With RPBE, we obtain for a single Ta adatom on Al(111) under 3% of biaxial compression (remark: not checked against measurements; the adatom is metastable, as it's lower once it enters or rearranges the surface) a hopping barrier along the easiest diffusion direction of 0.577 eV.
Calculations on a surface F atom (bonded to Hf; 0.5 Å below the adsorbate-free surface's top heavy atom) beside intact adsorbed H2O2 on fluorinated (-111) surface of monoclinic HfO2 with 18.3 F atoms per nm² (at a coverage of 0.76/nm²) with r2SCAN ΔSCF on r2SCAN+rVV10 geometries (remark: its lab check passed, but had no case like this; the surface is metastable, as it has a lower form; a bond of the surface opens) yield a binding energy E_b of the fluorine 1s level with respect to the vacuum level of the surface without adsorbates (calibrated to one measured line) of 691.16 eV.
Calculations on N on O's site next to Si on Hf's site in HfZrO4 (space group Pc) (polar orthorhombic phase, Hf and Zr in alternate (001) planes, charge +3, on the O site with 2 Hf at 2.04 to 2.13 Å and 1 Zr at 2.17 Å, atom: Si with 4 O at 1.69 to 1.80 Å and 1 N at 1.81 Å, part of the defect) with HSE06 ΔSCF on r2SCAN geometries (remark: such values missed their lab check; the frozen core may make Si's shifts 10 to 20% too large) yield a Si 2p BE shift referenced to the silicon-on-hafnium defect with charge 0 of 0.24 eV.
Calculations on Ir(hfac)(CO)2* → Ir(CF3C(O)CC(CF3)O)(CO)2* + H* on Ir(211) + 7.7 CO/nm² (1.82 nm² cell, hfac: hexafluoroacetylacetonate) with RPBE//rev-vdW-DF2 (remark: it may split as it lands; the reactant is unbound in this method, so this means little) yield a barrier height from the adsorbed reactant to the transition state of 1.94 eV.
With DD-RSH-CAM, we obtain for the Nb_Si defect in zincblende Ge0.5Si0.5 (remark: less sure for a partly filled d or f shell; a charge may not be stable) a (+/0) thermodynamic transition level above the valence band edge of 0.18 eV, a (+/0) thermodynamic transition level below the conduction band edge of 0.82 eV, a (0/-) thermodynamic transition level above the valence band edge of 0.38 eV and a (0/-) thermodynamic transition level below the conduction band edge of 0.63 eV.
Calculations on an O atom (bonded to 2 Ga and 1 Zn; 3.63 Å from the defect) at an O vacancy holding one H (charge -1; as H on metal; the missing O was bonded to 4 Zn; nearest metals Zn at 1.6 Å, Zn at 1.8 Å, Zn at 1.8 Å, Zn at 2.3 Å and Zn at 3.1 Å) in amorphous oxide with a metal composition of In:Ga:Zn = 1:3:6 with HSE06 on r2SCAN geometries (remark: such values missed their lab check; a learned potential made the glass; metals trap two of the electrons, and in HSE06 such forms are almost never as stable as charge +1; the sign means little, as η is near 1) yield a ¹⁷O quadrupole coupling C_Q (eQV_zz/h) of -4.93 MHz.
Calculations on N diffusion along the coincidence interface of Rh(111) with N-terminated WC-type TaN(0001) (16:13 coincidence cell, rotation angle 13.9°, TaN strained by 1.5% and 1.5%) with RPBE (remark: the same calculation in r2SCAN missed its lab check; an idealized interface) yield a diffusion activation energy along [-101], including any defect formation of 1.16 eV, a diffusion activation energy along [1-21], including any defect formation of 1.16 eV, an activation energy in the easiest direction minus the bulk value of 0.03 eV and a segregation-corrected activation energy difference, Q_gb + E_seg − Q_bulk (easiest direction) of -0.36 eV.
With rev-vdW-DF2 on r2SCAN+rVV10 geometries, we obtain for one Cd atom on free-standing monolayer 1H-MoTe2 with O in place of one Te of the upper face (remark: not checked against measurements) an E_a for penetration of the sheet from above, from the landing site of 3.33 eV and an out-of-plane diffusion barrier across the sheet from the bottom side, from the landing site of 3.08 eV.